{"formula": "Si dangling bond back-bonded to three Si atoms near the HfSiO4/Si(001) interface", "case": "0.5 Å into the Si from interface 2, the lower (001) face of Si against HfSiO4, total charge 0, reaction: Si-Cl + H2O → Si-OH + HCl", "xc": "r²SCAN", "remark": "one path at one site in one model; more than one step, with one saddle converged; not checked against measurements", "ΔETS relative to a lone neutral passivated DB and H2O gas [eV]": 0.77}